Simulation summary

DFT (PBEsol) gives NiSb [P63/mmc] (on the lattice of NiAs) a computed energy gap of 0.0 eV.